Task: estimate the r²SCAN result for MoCa2O5 (C2, No. 5).
Answer: largest shear thickness coupling k2 5.3 %, largest clamped film e31f 0.57 C/m² and largest harvesting figure 5.1 GPa

Q: What does HSE06 + spin-orbit coupling give for holes in KZnB3O6 (P-1)?
A: The Seebeck coefficient at 900 K (doping 1e+18 per cm³) is 808 μV/K, the Seebeck coefficient at 900 K (doping 1e+19 per cm³) is 610 μV/K, the Seebeck coefficient at 900 K (doping 1e+20 per cm³) is 411 μV/K and the Seebeck coefficient at 900 K (doping 1e+21 per cm³) is 214 μV/K.

Q: What does r2SCAN+rVV10 give for CdPb2O2Cl2 (C2/m, No. 12) (temperature: 300 K)?
A: The frequency below which heat is carried (50%) is 33 cm-1 and the frequency below which heat is carried (90%) is 143 cm-1.

Task: estimate the r2SCAN + spin-orbit coupling result for SnZn2Te4 (P-42m, No. 111) (remark: The undoped crystal's own electrons and holes change the coefficient by 10 μV/K or more up to 10¹⁹ per cm³ at 300 K, up to 10²⁰ at 600 K and up to 10²⁰ at 900 K, and the second set's often at heavier doping and lower temperature too. Those values, of which some even have their sign reversed, hang on the gap, and on giving electrons and holes the same relaxation time. r2SCAN usually makes a gap too narrow. HSE06 gives these bands a gap of 0.19 eV).
Answer: undoped conductivity over relaxation time (300 K) 0.59 ×10¹⁸ per Ω m s, undoped conductivity over relaxation time (600 K) 2.4 ×10¹⁸ per Ω m s and undoped conductivity over relaxation time (900 K) 5.0 ×10¹⁸ per Ω m s